{"compound": "defect chalcopyrite CdAl2Te4", "space_group": "I-4, No. 82", "method": "r2SCAN+rVV10", "volume [Å³/atom]": 32}
{"compound": "2H-WSe2", "system": "(0001) surface", "method": "r2SCAN+rVV10", "surface energy [J/m2]": 0.2}
{"compound": "TmNb3O6", "space_group": "P6322, No. 182", "method": "r²SCAN", "remark": "4f moments left out", "net magnetic moment [μB/atom]": 0.0}
{"compound": "Hg2GaTe3I", "space_group": "Pmn21, No. 31", "method": "r2SCAN+rVV10", "formation energy [eV/atom]": -0.3}
{"compound": "Zn2Ti5O12", "space_group": "R-3", "method": "r2SCANh", "volume [Å³/atom]": 10}
{"compound": "W4Re3CN2", "space_group": "P-6m2, No. 187", "method": "r²SCAN", "formation energy [eV/atom]": -0.1}
{"compound": "CsNaSb", "space_group": "C2/m, No. 12", "method": "HSE", "computed band gap [eV]": 0.3}
{"compound": "chalcopyrite BeSiN2", "method": "r²SCAN", "hydrostatic piezoelectric coefficient [pC/N]": 0.0, "largest piezoelectric shear coefficient [pC/N]": 0.4, "largest coupling of a shear thickness vibration [%]": 0.1, "sensing figure of a clamped film [GV/m]": 1.4}
{"compound": "Zr(CN2)2", "space_group": "Pbcn, No. 60", "method": "DD-r2SCANH with spin-orbit coupling", "excess of the least direct gap over the band gap by DD-r2SCANH [eV]": 0.09}
{"compound": "Mo2Tc", "space_group": "P-3m1, No. 164", "system": "(0001) surface", "method": "r2SCAN+rVV10", "surface energy [J/m2]": 3.3}
{"compound": "Pr2O2Se", "space_group": "P-3m1, No. 164", "method": "r2SCAN+rVV10", "bulk modulus [GPa]": 108}
{"compound": "LiMg11HgAu5Al6O24", "space_group": "P-1, No. 2", "method": "r2SCAN+rVV10", "density [g/cm³]": 6.82, "energy above competing phases [meV/atom]": 43}